First-principles data

At the DFT (r2SCAN) level, the BaCd₂O₃ (010) surface (No. 59) shows a surface energy of 0.8 J/m². According to the study of doping limits (r2SCAN, against HSE06's band edges), Pr₂PtO₄ (No. 64) has a n-type doping limit below the conduction-band bottom of 0.66 eV, a p-type doping limit above the valence-band top of 0.26 eV and a lower doping limit of 0.26 eV. According to DFT (r2SCAN), U₂Co₃Al (No. 194) has a volume of 15 Å³ per atom. According to DFT (r2SCAN), GaSe₂ (No. 43) has a formation energy of -0.4 eV per atom. At the DFT-PBEsol level, YNi₂Ga₅ (No. 71) shows a density of 7.32 g/cm³, an energy above competing phases of 43 meV/atom and a states at Fermi level of 0.30 per eV per atom. According to DFT (r2SCAN), La7Ga16MoO36 (Cm) (remark: the magnetic order is undecided) has a largest atomic moment of 1.55 μB, a magnetisation of 0.05 T and a lead of parallel spins over the best other order of 0.0 meV per magnetic atom. According to hybrid DFT (HSE06), Cs₃Zn₂F₇ (No. 139) has a calculated least direct gap of 7.42 eV. At the r2SCAN+rVV10 level, Nb₃Sb₃Te₄ (No. 121) shows a calculated band gap of 0.0 eV. At the DFT (r2SCAN) level, the alpha-hafnium (10-11) surface shows a surface energy of 2.0 J/m². At the DFT (r2SCAN) level, LaPd2Al3 (P6/mmm) shows a bulk modulus of 113 GPa. At the hybrid DFT (HSE06) level, Mg₂TiO₄ (magnesium orthotitanate) (No. 95) shows a calculated least direct gap of 5.23 eV. According to r2SCAN+D4, ordered Ta₀.₅Nb₀.₅S₂ (No. 59) has a bulk modulus of 48 GPa.